- Mo1 Ta1(100) slab (space group P4/nmm, tetragonal), 4.8 Å film: HSE12s theoretical band gap 0.0 eV